Calculated properties

When an O atom (bonded to 2 In and 2 Zn; 3.70 Å from the defect) at an O vacancy (charge 0; the missing O was bonded to 1 In, 1 Ga and 1 Zn; nearest metals Ga at 1.6 Å, In at 2.4 Å, Zn at 2.5 Å, Zn at 2.8 Å and In at 3.0 Å) in InGaZnO$_4$ (amorphous, quench rate = 270 K/ps) is calculated with r2SCAN (remark: such values missed their lab check; a learned potential made the glass; it may ionize in a larger cell), the ¹⁷O C_Q is 2.49 MHz and the electric-field-gradient (EFG) asymmetry η is 0.43.
When an O atom (bonded to 2 In and 1 Ga; 3.75 Å from the defect) at interstitial H (charge -1; as a hydroxyl; nearest metals In at 2.4 Å, In at 2.5 Å, In at 2.5 Å, In at 2.6 Å and In at 3.1 Å) in a-InGaZnO (In:Ga:Zn = 10:1:1) is calculated with HSE06 on r2SCAN geometries (remark: such values missed their lab check; a learned potential made the glass; it may ionize in a larger cell; metals trap two of the electrons, and in HSE06 such forms are almost never as stable as charge +1; includes a lasting rearrangement of the glass), the ¹⁷O C_Q is 5.32 MHz.
We ran HSE06 on r2SCAN geometries on an O atom (bonded to 1 Ga and 2 Zn; 3.91 Å from the defect) at interstitial H (charge +1; as a hydroxyl; nearest metals Ga at 2.3 Å, Zn at 2.4 Å, Zn at 2.7 Å, Zn at 2.7 Å and Ga at 3.2 Å) in a-InGaZnO (In:Ga:Zn = 1:3:2) (remark: such values missed their lab check; a learned potential made the glass) and found that its ¹⁷O C_Q is 6.15 MHz.
We ran LAK on r2SCAN geometries on an O atom (bonded to 3 In; 3.27 Å from the defect) at an O vacancy holding two H (charge 0; as two H on metals; the missing O was bonded to 4 In; nearest metals In at 1.9 Å, In at 2.2 Å, In at 2.4 Å, In at 2.4 Å and Ga at 3.4 Å) in a-InGaZnO (In:Ga:Zn = 3:1:2) (remark: such values missed their lab check; a learned potential made the glass) and found that its ¹⁷O C_Q is 5.43 MHz.
We ran LAK on r2SCAN geometries on an O atom (bonded to 4 In at 2.15 to 2.38 Å) in amorphous In2O3 (defect-free, quenched sample 4) (remark: such values missed their lab check; a learned potential made the glass) and found that its ¹⁷O C_Q is -2.69 MHz.
When an O atom (bonded to 2 Ga and 1 Zn; 3.13 Å from the defect) at interstitial H (charge +1; as a hydroxyl; nearest metals Ga at 2.4 Å, In at 2.5 Å, Zn at 2.8 Å, Ga at 2.9 Å and In at 3.4 Å) in a-InGaZnO (In:Ga:Zn = 2:2:1) is calculated with r2SCAN (remark: such values missed their lab check; a learned potential made the glass), the ¹⁷O C_Q is 5.40 MHz and the electric-field-gradient (EFG) asymmetry η is 0.43.
When an O atom (bonded to 1 In, 1 Ga and 2 Zn; to 1 In, 1 Ga and 1 Zn without the defect; 3.15 Å from the defect) at an O vacancy (charge 0; the missing O was bonded to 1 In, 1 Ga and 2 Zn; nearest metals Ga at 1.7 Å, Zn at 1.7 Å, Zn at 1.9 Å, In at 2.8 Å and Ga at 3.5 Å) in a-InGaZnO (In:Ga:Zn = 1:3:6) is calculated with r2SCAN (remark: such values missed their lab check; a learned potential made the glass), the ¹⁷O C_Q is 3.46 MHz and the electric-field-gradient (EFG) asymmetry η is 0.25.
We ran r2SCAN on an O atom (bonded to 1 Ga and 2 Zn; to 1 Ga and 3 Zn without the defect; 3.63 Å from the defect) at interstitial H (charge -1; as a hydroxyl; nearest metals In at 2.4 Å, Zn at 2.5 Å, In at 2.6 Å, Zn at 2.6 Å and Ga at 3.5 Å) in a-InGaZnO (In:Ga:Zn = 1:1:4) (remark: such values missed their lab check; a learned potential made the glass; it may ionize in a larger cell; metals trap two of the electrons, and in HSE06 such forms are almost never as stable as charge +1) and found that its ¹⁷O C_Q is -4.18 MHz and its electric-field-gradient (EFG) asymmetry η is 0.62.
When an O atom (bonded to 2 In and 1 Ga at 1.85 to 2.14 Å) in a-InGaZnO (In:Ga:Zn = 2:1:3) (defect-free, melt-quenched sample 2) is calculated with LAK on r2SCAN geometries (remark: such values missed their lab check; a learned potential made the glass), the ¹⁷O C_Q is 4.18 MHz.
We ran HSE06 on r2SCAN geometries on an O atom (neighbours Ga at 1.87 Å (which has 4 O), Ga at 1.99 Å (4 O), Zn at 2.06 Å (4 O), Zn at 2.12 Å (4 O); 2.55 Å from the defect) at an O vacancy holding one H (charge +1; as H on metal; the missing O was bonded to 2 In, 1 Ga and 1 Zn; nearest metals In at 2.1 Å, Zn at 2.2 Å, In at 2.2 Å, Ga at 2.5 Å and Zn at 3.0 Å) in a-InGaZnO (In:Ga:Zn = 2:1:1) (remark: such values missed their lab check; a learned potential made the glass) and found that its ¹⁷O C_Q is -3.07 MHz and its electric-field-gradient (EFG) asymmetry η is 0.57.
When an O atom (bonded to 3 In; 2.77 Å from the defect) at an O vacancy holding one H (charge +1; as H on metal; the missing O was bonded to 1 In and 2 Ga; nearest metals Ga at 1.8 Å, Ga at 2.2 Å, In at 2.3 Å, In at 3.2 Å and Ga at 3.2 Å) in amorphous In-Ga mixed oxide with a molar In-to-Ga ratio of 3:1 is calculated with HSE06 on r2SCAN geometries (remark: such values missed their lab check; a learned potential made the glass), the ¹⁷O C_Q is 6.20 MHz.
We ran r2SCAN on an O atom (bonded to 4 Ga; 3.31 Å from the defect) at interstitial H (charge -1; as a hydroxyl; nearest metals Ga at 2.3 Å, Ga at 2.4 Å, Ga at 2.4 Å, Ga at 2.9 Å and Ga at 3.0 Å) in amorphous Ga-Zn mixed oxide with a molar Ga-to-Zn ratio of 5:1 (remark: such values missed their lab check; a learned potential made the glass; metals trap two of the electrons, and in HSE06 such forms are almost never as stable as charge +1; the sign means little, as η is near 1) and found that its ¹⁷O C_Q is 2.83 MHz and its electric-field-gradient (EFG) asymmetry η is 0.97.
We ran LAK on r2SCAN geometries on an O atom (bonded to 1 In and 3 Zn; 3.62 Å from the defect) at an O vacancy (charge 0; the missing O was bonded to 2 In and 1 Ga; nearest metals Ga at 1.5 Å, In at 1.8 Å, Zn at 3.2 Å, In at 3.3 Å and Zn at 3.4 Å) in a-InGaZnO (In:Ga:Zn = 5:1:6) (remark: such values missed their lab check; a learned potential made the glass; includes a lasting rearrangement of the glass) and found that its ¹⁷O C_Q is 1.92 MHz.
We ran HSE06 on r2SCAN geometries on an O atom (bonded to 1 In and 3 Zn; 3.71 Å from the defect) at interstitial H (charge +1; as a hydroxyl; nearest metals Zn at 2.4 Å, Zn at 2.5 Å, Zn at 2.6 Å, In at 2.8 Å and In at 3.6 Å) in a-InGaZnO (In:Ga:Zn = 4:2:3) (remark: such values missed their lab check; a learned potential made the glass; includes a lasting rearrangement of the glass) and found that its ¹⁷O C_Q is 2.40 MHz.
When an O atom (bonded to 3 Ga; 2.58 Å from the defect) at interstitial H (charge -1; as H on metal; nearest metals Ga at 1.7 Å, Ga at 1.8 Å, Ga at 2.6 Å, Ga at 3.2 Å and Ga at 3.4 Å) in Ga$_2$O$_3$ in the amorphous state is calculated with HSE06 on r2SCAN geometries (remark: such values missed their lab check; a learned potential made the glass; usually not the lowest form at this charge), the ¹⁷O C_Q is 5.86 MHz.
We ran HSE06 on r2SCAN geometries on an O atom (bonded to 3 In and 1 Ga at 1.82 to 2.46 Å) in amorphous In-Ga mixed oxide with a molar In-to-Ga ratio of 2:1 (defect-free, melt-quenched sample 1) (remark: such values missed their lab check; a learned potential made the glass) and found that its ¹⁷O C_Q is 3.02 MHz.